DFT results

- InGaZnO4 in a low-density amorphous state at 5.24 g/cm³, In atom (neighbours O at 2.10, 2.10, 2.11 and 2.15 Å; H at 1.85 Å; nearest metal Zn at 3.25 Å; 1.85 Å from the defect) at interstitial H (charge -1; as H on metal; nearest metals In at 1.9 Å, In at 2.1 Å, Ga at 3.1 Å, Zn at 3.3 Å and Zn at 3.5 Å): HSE06 ΔSCF on r2SCAN geometries (remark: not checked against measurements; a learned potential made the glass; usually not the lowest form at this charge; without the cell's charged background, about 0.2 eV higher per unit of positive charge) In 3d XPS binding energy shift vs. the mean over In atoms in the defect-free film -0.44 eV
- amorphous Al2O3 surface with an OH density of 7.2 nm⁻², reaction O-H* + MoOCl4 → O-MoOCl3* + HCl at a full inhibitor layer of butylphosphonic acid (bound by BuPO3H2 + OH* → PC4H10O3* + H2O; 5.4 per nm²), 1.11 nm² cell: optB88-vdW//r2SCAN+rVV10 (remark: not checked against measurements; from a constrained structure, not a true saddle; one patch of a glass that a learned potential made; the reference layer relaxed to a lower form; the slab has a lower form) transition-state level, with the zero of energy at the separated reactants 8.49 eV, activation barrier from the adsorbed state 9.17 eV, change in transition-state energy on inhibition, inhibited minus uninhibited, most favourable site on each surface 9.69 eV
- a-In-Zn-O (cation ratio In:Zn = 1:2), Zn atom (bonded to 4 O at 1.95 to 1.99 Å), defect-free, quenched sample 1: LAK on r2SCAN geometries (remark: such values missed their lab check; a learned potential made the glass) ⁶⁷Zn quadrupole coupling C_Q (eQV_zz/h) 6.9 MHz
- amorphous oxide with a metal composition of In:Ga:Zn = 5:1:3, O atom (bonded to 3 In; 2.77 Å from the defect) at an O vacancy holding two H (charge +2; as one H on metal and a hydroxyl; the missing O was bonded to 3 In and 1 Zn; nearest metals In at 2.0 Å, In at 2.5 Å, In at 2.6 Å, Zn at 2.6 Å and In at 3.6 Å): r2SCAN meta-GGA (remark: such values missed their lab check; a learned potential made the glass) electric quadrupole coupling constant C_Q of the O-17 nucleus 6.25 MHz, η (EFG) 0.42
- cyclo[CH(O)CHCH2CH2CHCH]* on Ir(211): rev-vdW-DF2 nearest surface Ir distance from adsorbate O 2.00 Å, nearest surface Ir distance from adsorbate C 2.10 Å, length of the O–C bond in the adsorbed state 1.42 Å, maximum C-C bond length within the adsorbate 1.54 Å
- gas-phase reaction SiH3(iBu) → SiH2 + isobutane: PBE0-D3(BJ) (remark: the same calculation in ωB97M-V missed its lab check) enthalpy of activation at 298 K (one step) 277.7 kJ/mol, single-step entropy of the transition state relative to the reactants at 298 K and 1 bar 4 J/(mol K)
- a Si dangling bond (backed by two O and one Si) near the interface of SiO2 on Si(110), 1.4 Å into the amorphous SiO2 from interface 1, total charge 0, reaction: Si• + H2 → Si-H + H: HISS + transition-state theory with a kT/h prefactor (remark: one path at one site in one model; the released atom ends up bonded, not free; the same calculation in HSE06 missed its lab check) log10 of the zero-point-energy-corrected forward reaction frequency in Hz (s⁻¹) at 125 °C 4.0, log10 of the zero-point-energy-corrected forward reaction frequency in Hz (s⁻¹) at 400 °C 7.9, log10 of the backward rate constant in s⁻¹, including ZPE correction, at 125 °C 5.0, log10 of the backward rate constant in s⁻¹, including ZPE correction, at 400 °C 8.5
- TiO2 (anatase, 8 f.u.) with In on 2 of the Ti sites and Cl on 2 of the O sites, lowest arrangement found, stress-free, space group Cm: r2SCAN+rVV10 (remark: not checked against measurements; the anatase cell is probably only metastable) average Ti–ligand bond length 1.892 Å, effective number of neighbours coordinating titanium 4.7, average In–ligand bond length 2.147 Å, effective number of neighbours coordinating indium 4.7
- pristine (010) facet of Pnma NiSi (smallest lattice constant b), C atom (bonded to 3 F and C) of intact adsorbed CF3COOH, coverage 0.89 per nm²: PBEsol ΔSCF on r2SCAN+rVV10 geometries (remark: not checked against measurements; the thin slab distorts; the surface is metastable, as it has a lower form; at best metastable, as a reacted form is lower) binding-energy shift ΔE_B of the C 1s level from that of C bound to 3 F and one C in gaseous CF3COOH after addition of the adsorbate-free surface's work function φ -2.65 eV
- wurtzite AlN with Ga on 12.5% of the cation sites and Y on 12.5% of the cation sites, stress-free, one quasi-random Al36Ga6Y6N48 cell, single domain: DFT-LDA (remark: not checked against measurements) e33 piezoelectric coefficient 1.79 C m⁻², e31 piezoelectric coefficient -0.72 C m⁻², e15 piezoelectric coefficient -0.43 C m⁻², e31,eff of a substrate-clamped thin film -1.47 C m⁻²
- zircon-type ZrSiO4, oxygen vacancy, charge -1, spin 1/2, about Cs symmetry, nucleus: O with 1 Si at 1.63 Å and 2 Zr at 2.14 to 2.26 Å, 3.98 Å from the atom with the most spin, mean of 2 alike: r2SCAN on HSE06 geometries net unpaired spin inside the atomic Voronoi polyhedron 0.015 electrons
- amorphous SiO2 surface with 1.4 free OH/nm², etch step (*O)3Si(OH) + HF(g) + H2O(g) → (*O)2SiF(OH) + *OH + H2O(g) (HF breaking the Si-O back bond, with H2O as the proton's relay), at the Si that starts bonded to O at 1.62, O at 1.63, O at 1.65 and O at 1.66 Å, whose 1.66 Å bond breaks, 1.45 nm² cell: r2SCAN+rVV10 (remark: one patch of a glass that a learned potential made; one site of one small amorphous model; other bonds change too; the surface is metastable, as it has a lower form) Si–F distance of the newly created bond at the product geometry 1.59 Å, O–H distance of the newly created bond at the product geometry 0.96 Å
- 4H-SiC, carbon vacancy, on the quasi-cubic site of C, net spin 0 μB at charge 0 and 1 μB at charge -1: HSE06 hybrid DFT (remark: one charge is never the lowest (negative U); the carrier changes its orbital on the way; such barriers missed their lab check, and real ones can be far lower) Marcus activation energy for electron capture by the defect in charge state 0 0.02 eV, activation barrier for capture of a hole at charge -1, Marcus model 1.88 eV
- amorphous oxide with a metal composition of In:Ga:Zn = 1:2:1, O atom (bonded to 1 In, 1 Ga and 1 Zn; 2.88 Å from the defect) at an O vacancy holding two H (charge +2; as one H on metal and a hydroxyl; the missing O was bonded to 1 In, 2 Ga and 1 Zn; nearest metals Ga at 1.7 Å, Ga at 2.2 Å, In at 2.4 Å, Zn at 2.5 Å and Zn at 3.6 Å): LAK on r2SCAN geometries (remark: such values missed their lab check; a learned potential made the glass; the sign means little, as η is near 1) electric quadrupole coupling constant C_Q of the O-17 nucleus -4.42 MHz
- bare Cu(111) surface, reaction Ru(tmm)(CO)3 → Ru(tmm)(CO)2* + CO* (Ru(tmm)(CO)3 = tricarbonyl(trimethylenemethane)ruthenium) at a full inhibitor layer of hexafluoroacetylacetone (enol) (bound by Hhfac → C5HO2F6* + ½ H2; 2.7 per nm²), less one molecule per cell,, 1.48 nm² cell: r2SCAN+rVV10 (remark: the inhibitors move aside, over an unknown barrier) q_Bader of the reacting Cu atom at the transition state 0.15 e, q_Bader of the reacting Ru atom at the transition state 0.61 e, q_Bader of the reacting C atom at the transition state 0.83 e
- planar-constrained hexagonal h-Al0.83Sc0.17N with 4.17% of the cations replaced by In, stress-free, one quasi-random Al38Sc8In2N48 cell: GGA-PBEsol (remark: not checked against measurements) a 3.385 Å, c 4.255 Å